DFT results

According to DFT-HSE06, P on In's site next to Si on In's site in zinc-blende InP [F-43m] (charge +2, spin 1/2, about Cs symmetry, nucleus: P with 1 P at 2.25 Å and 3 In at 2.63 to 2.66 Å, 4.29 Å from the atom with the most spin) (remark: the isotropic part lacks core polarization) has an eigenvalue of A(³¹P) closest to zero of 42.2 MHz, a ³¹P hyperfine parameter A_yy (principal value of intermediate magnitude) of 48.8 MHz and a largest-magnitude principal value of the ³¹P hyperfine tensor of 115 MHz.